Simulation summary

With r2SCAN, we obtain for orthorhombic perovskite LaGaO₃ a ΔHf of -2.97 eV/atom.
Calculations on Nb₃MoB₈ (space group #191) with r2SCAN yield a ΔHf of -0.63 eV/atom.
Calculations on Hf6AgAu (space group P4/mmm) with r2SCAN yield a ΔHf of -0.17 eV/atom.
Calculations on ordered Mg₁.₅Zn₁.₅InNS₃ (space group #29) with r2SCAN yield a ΔHf of -0.97 eV/atom.
With r2SCAN, we obtain for CaErIr₂ (space group #123) a ΔHf of -0.60 eV/atom.
With LDA, we obtain for HoCoNi₂B₂ (space group #65) a ΔHf of -0.59 eV/atom.
With r2SCAN, we obtain for TiV3Os3C2 (space group P63mc) a ΔHf of -0.38 eV/atom.
Calculations on BiGaHf₂O₈ (space group #3) with r2SCAN yield a ΔHf of -2.54 eV/atom.
Calculations on Y₃Ga₂Te₂ (space group #187) with r2SCAN+rVV10 yield a ΔHf of -1.25 eV/atom.
Calculations on Ti2Co (space group I4/mcm) with PBEsol yield a ΔHf of -0.28 eV/atom.
With r2SCAN, we obtain for Y₂BiInTa₂O₁₂ (space group #13) a ΔHf of -2.80 eV/atom.
With r2SCAN, we obtain for Li₄TeO₅ (space group #2) a ΔHf of -1.93 eV/atom.
Calculations on Si₂H₂Se₃ (space group #169) with r2SCAN yield a ΔHf of -0.34 eV/atom.
Calculations on orthorhombic MgSiN₂ with r2SCAN yield a ΔHf of -1.37 eV/atom.
Calculations on Na₃CuTa₂Sb₂O₁₂ (space group #86) with r2SCAN yield a ΔHf of -2.16 eV/atom.
Calculations on MnFeB₂ (space group #109) with r2SCAN yield a ΔHf of -0.38 eV/atom.
Calculations on DyFeRuSiC (space group #38) with r2SCAN yield a ΔHf of -0.58 eV/atom.
With r2SCAN, we obtain for Ti₈Ga₄N (space group #47) a ΔHf of -0.66 eV/atom.
Calculations on TaV₂Al (space group #225) with r2SCAN yield a ΔHf of -0.32 eV/atom.
With r2SCAN, we obtain for Sc₂Ti₅B₈C₃ (space group #156) a ΔHf of -0.96 eV/atom.
Calculations on CuZn₂GaO₄ (space group #31) with r2SCAN yield a ΔHf of -1.49 eV/atom.
Calculations on Pt₃InSn (space group #166) with r2SCAN yield a ΔHf of -0.55 eV/atom.
Calculations on Fe₆Be₂H (space group #225) with r2SCAN yield a ΔHf of -0.03 eV/atom.
With r2SCAN, we obtain for MgPd (space group P4/mmm) a ΔHf of -0.72 eV/atom.